BEEF-vdW predicts that Ga₄AgNi (space group P4/mmm) (-3% strain along [001], no Poisson relaxation) has a D(E) averaged from about 0.2 eV below to about 0.2 eV above EF of 0.389 states/eV per atom and a uniaxial tensile stress (negative in compression) of -2.568 GPa.